orthorhombic RhSi (rhodium silicide) (#62)
functional: r2SCAN + defect scattering theory
remark: not checked against measurements; this defect holds the excess only above a site fraction of about 3e-08 at 400 °C; only the initial slope, as a whole at.% may add far less
dilute-limit residual resistivity increase per at.% of excess Rh, off-stoichiometry accommodated by Rh antisites on the Si sublattice: 261 μΩ cm

cubic Ta (#229), shear plane (001), shear direction [100], remaining stresses zero
functional: PBEsol
true stress in shear at 21% strain: 13.8 GPa
true stress in shear at 22.8% strain: 14.7 GPa
true stress in shear at 23.6% strain: 14.9 GPa

O vacancy close to the o-Hf0.5Zr0.5O2(100)/a-SiO2 heterointerface, 1.8 Å into the amorphous SiO2 from interface 1, total charge 0, reaction: Si-Si + H2 → Si-H + H-Si
functional: RPBE
remark: one path at one site in one model; the products have a lower arrangement; not checked against measurements
activation energy for the reverse reaction, E_a,r: 1.82 eV
energy difference between final and initial states, E_f − E_i: 0.62 eV

ligand dissociation step Al(CH3CH(CH3)O)Cl_ads → AlCl_ads + CH3CH(CH3)O_ads on the Al-terminated Al3Ti(110) slab
functional: harmonic transition-state theory on rev-vdW-DF2
remark: this method missed its lab check on barriers; the saddle has no imaginary mode on a rigid slab
log₁₀ of the forward rate constant k_f (s⁻¹) at 200 °C: 5.2
log₁₀ of the forward rate constant k_f (s⁻¹) at 300 °C: 6.5
log₁₀ of the forward rate constant k_f (s⁻¹) at 400 °C: 7.4
log10 of the reverse rate constant in s⁻¹ at 300 °C, per site at unit coverages: 10.6

InGaZnO4 (amorphous, low density, 4.75 g/cm³), O atom (bonded to 2 Ga and 1 Zn at 1.81 to 1.96 Å) (the higher in coupling of 2 such), defect-free quenched configuration #5
functional: HSE06 on r2SCAN geometries
remark: such values missed their lab check; a learned potential made the glass
oxygen-17 quadrupolar coupling C_Q: 5.24 MHz

pristine Mo(110), reaction GaMe3 → C3H8Ga* + H* (by C-H scission; GaMe3 = trimethylgallium) at a full inhibitor layer of butanethiol (bound by BuSH → C4H9S* + ½ H2; 5.9 per nm²), less one molecule per cell,, 1.54 nm² supercell
functional: r2SCAN+rVV10
remark: not checked against measurements; other bonds change too
energy change of reaction from isolated reactants to adsorbed products: -0.88 eV

bare Ru(0001), reaction Hf(NEtMe)4 → C12H31HfN4* + H* (by C-H scission; Hf(NEtMe)4 = tetrakis(ethylmethylamido)hafnium) at a full inhibitor layer of aniline (bound by aniline → C6H6N* + ½ H2; 1.9 per nm²), less one molecule per cell,, 1.57 nm² cell, gas at 10 Pa
functional: transition-state theory on optB88-vdW//r2SCAN+rVV10
remark: not checked against measurements; with estimated vibrations
Arrhenius activation energy for reaction from the adsorbed state (250 °C): 0.62 eV
log10 k_fwd (k_fwd in s⁻¹, adsorbed reactant) at 250 °C: 7.1
base-10 logarithm of the reverse rate coefficient in s⁻¹ at 250 °C: 6.9
log10 of the reaction probability at 250 °C: 0.0

anatase polymorph of TiO2 with 1 Ba and 2 Ta incorporated substitutionally at Ti sites for every 16 formula units, lowest-energy configuration found, relaxed to zero stress, space group P1, parent anatase axes with a ≤ b, single domain at 0 K and constant strain
functional: LDA
remark: the same calculation in r2SCAN+rVV10 missed its lab check; the cell is polar, so this may be a frozen ferroelectric's response
relative permittivity ε_r in the b direction from the D–E chord between ±1 MV/cm: 41.2
change in b-axis polarization from 0 to 1 MV/cm, for the stiffer sign of the field: 3.54 μC/cm²
b-axis energy storage density (ESD) at 1 MV/cm in the stiffer sense: 1.76 J/cm³
b-axis polarization induced by a 1 MV/cm field of the softer polarity: 3.58 μC/cm²
stored energy density ∫E dP from 0 to 1 MV/cm along b, on the softer side of the P–E curve: 1.79 J/cm³

α-Al2O3 (#167), H–C defect pair (H(i)–C(Al)), charge 0, C3 symmetry, local vibrational mode: the 3rd highest of 4
functional: r2SCAN
remark: its lab check passed, but had no case like this
vibrational frequency in the harmonic approximation: 1023 cm-1
wavenumber ν̃ in the harmonic approximation for ²H on the defect's H site: 1001 cm-1
harmonic vibrational wavenumber after ¹²C → ¹³C isotopic substitution of the defect's C: 1001 cm-1

amorphous SiO2 with 4.1 OH per nm², reaction O-H* + MoO2Cl2 → O-MoO2Cl* + HCl at a full inhibitor layer of acetic acid (bound by AcOH + OH* → C2H3O2* + H2O; 3.4 per nm²), less one molecule per cell,, 1.45 nm² cell
functional: optB88-vdW//r2SCAN+rVV10
remark: not checked against measurements; one patch of a glass that a learned potential made; the slab has a lower form
energy change of reaction from isolated reactants to adsorbed products: -0.43 eV

diffusion of the Al vacancy along the metastable form of the Σ5 (310)[001] symmetric tilt grain boundary in θ-CuAl2
functional: PBEsol
remark: not checked against measurements; metastable, as the host can rebuild around the defect
E_m along [001]: 0.49 eV
E_m along [1-30]: 1.00 eV
lowest activation energy for migration along the boundary minus that in the bulk: -0.03 eV
migration barrier in the easiest direction minus the bulk's, plus the segregation energy: -1.12 eV

RuSi (Pm-3m)
functional: RPBE on rescaled r2SCAN geometries
remark: not checked against measurements
bulk ballistic conductance per unit area along [10-1] at 300 K: 0.441 ×10¹⁵ S/m²